Simulation summary

Q: What does r2SCAN-D4//ωB97X-D3(BJ) give for the gas-phase ion-pair formation e⁻ + BH2(NHtBu) → BH2⁻ + NHtBu⁺ (rearranged) + e⁻ (remark: not checked against measurements; a ground state's spin is unsure)?
A: The thermochemical threshold energy at 0 K is 10.09 eV.

Task: estimate the PBEsol + Boltzmann transport result for hexagonal VSi$_{2}$ (remark: the same calculation in r2SCAN missed its lab check).
Answer: electron mean free path at 295 K, as ρλ over the phonon-limited resistivity (along a) 2.77 nm, electron mean free path at 295 K, as ρλ over the phonon-limited resistivity (along c) 4.57 nm, current-weighted electron mean free path at 295 K (along a) 3.33 nm and current-weighted electron mean free path at 295 K (along c) 6.22 nm

Q: What does RPBE give for the point defect La$_{\mathrm{i}}$ in lanthanum silicide LaSi$_{2}$ in I4$_{1}$/amd, #141 (remark: the same calculation in r2SCAN missed its lab check on diffusion in compounds; its lowest form is La on Si's site plus Si interstitial; a lower path may exist)?
A: The saddle-point energy relative to the unreconstructed defect (along c) is 0.49 eV.

Q: What does HSE06 give for Os on Al's site in α-Al2O3 in R-3c (net spin 3 μB at charge +2 and 2 μB at charge +1) (remark: such values missed their lab check)?
A: The relaxation energy (charge +2, from the geometry of charge +1) is 1.04 eV, the Huang Rhys factor (charge +2, from the geometry of charge +1) is 12, the effective phonon energy (charge +2, along the +2/+1 configuration coordinate) is 78 meV, the relaxation energy (charge +1, from the geometry of charge +2) is 1.05 eV, the Huang Rhys factor (charge +1, from the geometry of charge +2) is 12 and the effective phonon energy (charge +1, along the +2/+1 configuration coordinate) is 78 meV.

Task: estimate the ωB97X-D3(BJ) result for gaseous TiOCl⁺ (singlet, cation of: chlorooxotitanium).
Answer: zero-point energy 0.123 eV

Task: estimate the HISS result for H_i point defect near the interface of a-Al$_{2}$O$_{3}$ on a-In$_{3}$GaZn$_{2}$O$_{8}$ (3.3 Å into the amorphous In3GaZn2O8 from interface 2, bonded to 1 O at charge +1, bonded to 1 In + 1 Zn at charge -1) (remark: one site in one model; shallow levels aren't counted).
Answer: stable charge across the gap of amorphous In3GaZn2O8 1 e

Task: estimate the r2SCAN-D4//ωB97X-D3(BJ) result for the gas-phase dissociative ionization e⁻ + AlH(SiMe3) → AlH + SiMe3⁺ + 2 e⁻ (remark: not checked against measurements).
Answer: thermochemical threshold energy at 0 K 7.98 eV

Q: What does RPBE on rescaled PBEsol geometries give for decohesion at a (0001) layer of copper atoms substituting for cobalt in Co in P6$_{3}$/mmc, #194 (4.78 Cu per nm² or 1 per 4 primitive cells of the plane, neutral cell, cut between atomic planes 1.98 Å apart) (remark: not checked against measurements)?
A: The change in the rigid work of separation per Cu atom (from the pure crystal's) is -0.37 eV, the peak traction (in rigid separation, estimated at PBEsol's peak opening) is 27.5 GPa and the relative change in the peak traction (from the pure crystal's, estimated at PBEsol's peak opening) is -5.0 %.

Q: What does rev-vdW-DF2 give for an adsorption layer of SiCl on the (210) facet of HfSi (silicon termination, cell edges b < c < a) (1.07 nm² cell)?
A: The work function (0.9 per nm²) is 4.64 eV, the mean Bader charge per adsorbate (0.9 per nm²) is -0.53 e, the work function (3.7 per nm²) is 5.03 eV, the mean Bader charge per adsorbate (3.7 per nm²) is -0.41 e, the work function (4.7 per nm²) is 4.97 eV and the mean Bader charge per adsorbate (4.7 per nm²) is -0.39 e.

Q: What does r2SCAN-D4//ωB97X-D3(BJ) give for the gas-phase dissociative ionization e⁻ + AlMe(OSiMe3) → Al(OSiMe3) + CH3⁺ + 2 e⁻ (remark: not checked against measurements)?
A: The thermochemical threshold energy at 0 K is 11.65 eV.

Task: estimate the r2SCAN-D4//ωB97X-D3(BJ) result for the gas-phase dissociative ionization e⁻ + GaCl(NEt2) → Ga(NEt2) + Cl⁺ + 2 e⁻ (remark: not checked against measurements).
Answer: thermochemical threshold energy at 0 K 15.70 eV

Task: estimate the PBEsol result for the Σ15 (5-12)[11-2] symmetric tilt grain boundary in fcc Cu (remark: not checked against measurements).
Answer: work of separation 3.00 J/m²

Task: estimate the transition-state theory on RPBE with r2SCAN+rVV10's prefactor result for an individual Mo ad-atom on Mo(110) whose topmost layer has one in four atoms replaced by In (remark: not checked against measurements; the added element's arrangement is assumed).
Answer: rate per path of hopping in the easiest direction (25 °C) 3.7e-16 s⁻¹, rate per path of hopping in the easiest direction (100 °C) 2.1e-10 s⁻¹, rate per path of hopping in the easiest direction (250 °C) 0.00075 s⁻¹ and rate per path of hopping in the easiest direction (400 °C) 3.2 s⁻¹

Q: What does ωB97X-D3(BJ) give for the gas-phase abstraction pathway from ZrCl$_{4}$ + CH$_{3}$ to ZrCl$_{3}$ + CH$_{3}$Cl?
A: The activation entropy at 298 K and 1 bar (from separated reactants, doublet path) is -116.0 J/(mol K) and the zero-point contribution to the activation enthalpy (from separated reactants, doublet path) is 13.2 kJ/mol.

Task: estimate the LAK on r2SCAN geometries result for a Zn atom (bonded to 4 O at 1.97 to 2.05 Å) in low-density a-InGaZnO$_{4}$ model with ρ = 5.53 g·cm⁻³ (defect-free, quenched sample 5) (remark: such values missed their lab check; a learned potential made the glass).
Answer: quadrupole coupling C_Q of ⁶⁷Zn -17.4 MHz

Q: What does harmonic free energies on r2SCAN+rVV10//rev-vdW-DF2 give for an adlayer of CO on Si-terminated Mo5Si3(110) (1.01 nm² cell) (remark: not checked against measurements; rough, and ignores reactions)?
A: The equilibrium coverage (200 °C, under 10 Pa of CO) is 4.0 per nm², the equilibrium coverage (300 °C, under 10 Pa of CO) is 4.0 per nm² and the equilibrium coverage (400 °C, under 10 Pa of CO) is 1.0 per nm².